an adatom of Cl on free-standing monolayer 2H-WSe2 by r²SCAN+rVV10 (remark: not checked against measurements) -> E_f(q = 0), Cl2 gas reference 0.33 eV
intralayer S interstitial in free-standing monolayer Janus 2H-WSSe by HSE06 hybrid DFT (remark: the same atoms are lower as another defect; not checked against measurements) -> ΔHf for q = 0 with α-S as the reservoir 5.52 eV